Calculated properties

Compound, Space group, System, Functional, Remark, Result
ZB gallium arsenide, -, "zinc substitutional on gallium neighboring an arsenic vacancy defect, overall spin moment 1 μB when the defect charge is +1, 0 μB when it is 0, metastable arrangement when it is 0", HSE06, one charge is never the lowest (negative U), (+/0) level relative to the valence band maximum 0.08 eV; donor ionization energy (+/0) 1.26 eV
dissociation of adsorbed N2H4 to adsorbed NH2NH and H on Mo(321) with 1.8 preadsorbed acetylacetonate ligands per nm², -, "1.67 nm² cell, acac: acetylacetonate", RPBE//rev-vdW-DF2, the layer has a lower arrangement that the search missed; the clean surface's cell may differ in width, "TS energy shift, covered minus clean surface, gas-referenced 0.12 eV"
diamond-cubic germanium, "Fd-3m, no. 227", "substitutional aluminum impurity neighboring a substitutional antimony impurity, at the experimental lattice parameters, charge state 0, C_3v symmetry", HSE06, -, "average Al–Ge bond length (3 bonds of the defect Al, 64-site supercell, single k-point) 2.423 Å"
clean (100) facet of MgO, -, "ordered monolayer of the thiol C18H38S (R-SH → RS* + H*, R = octadecyl, H* on a surface anion), molecular coverage 3.79 nm⁻², 1 per periodic cell", rev-vdW-DF2, "this kind of calculation missed its lab check; protons moved, so the layer isn't quite the equation's product", "z_max(molecules) − z_max(uncoated surface), excluding H atoms 17.7 Å"
RuSi, Pm-3m, "In migration by the vacancy mechanism, on Ru's site, paired with a vacancy of Ru", RPBE on r2SCAN geometries, the same calculation in r2SCAN missed its lab check; may not be converged with the cell's size, activation energy for diffusion with a frozen-in vacancy concentration 2.74 eV
H interstitial in an amorphous In-Ga mixed oxide (In:Ga = 1:2 by moles of metal), -, "structure 4, 180 atoms per cell", HSE06 (relaxed in HSE06) + transition-state theory with r2SCAN prefactors, "a learned potential made the glass; the activation energy is too high, to judge by measurements", log10 of the defect diffusion coefficient in cm²/s for charge state +1 at 100 °C -21.4; log10 of the defect diffusion coefficient in cm²/s for charge state +1 at 200 °C -17.2; log10 of the defect diffusion coefficient in cm²/s for charge state +1 at 300 °C -14.5; log10 of the defect diffusion coefficient in cm²/s for charge state +1 at 400 °C -12.5
Mo3Al, "Pm-3n, no. 223", "chromium substitutional on aluminum, chemical potentials bounded by the elemental phases or spontaneous vacancy formation, competing compounds not considered", RPBE on r2SCAN geometries, not checked against measurements, "solution energy of Cr under Mo-rich conditions, relative to bulk Cr 0.77 eV; solution energy of Cr under Al-rich conditions, relative to bulk Cr 1.69 eV"
"aqueous cleavage of the Ga-O bond of Ga(OH)2(H2O)-OZn(OH)(H2O)2 (a cluster model of an oxide of In, Ga, Zn or Sn, such as IGZO or ITO) by oxalic acid", -, "3 additional explicit water molecules, 1 M etchant, pathway in which the metal first binds the incoming group", ωB97M-V/SMD//B3LYP-D4, "this method missed its lab check; includes the metal's uptake of water; the metal may hold too few waters; forms with a further bridge, which can be much lower, were left out", "G(reactant complex) − G(separated reactants) at 25 °C -64.4 kJ mol⁻¹; activation free energy from the separated reactants to the first transition state (Ga–O bond formation) at 25 °C -30.6 kJ mol⁻¹; second-intermediate free energy referenced to the free reactants (bond not yet broken, entering group other than water bonded to the metal, 25 °C) -91.6 kJ mol⁻¹; relative Gibbs energy of TS3 (Ga-O scission and H transfer, 25 °C, separated reactants = 0) -37.9 kJ mol⁻¹; Gibbs free energy of the product complex relative to the separated reactants at 25 °C -72.2 kJ mol⁻¹"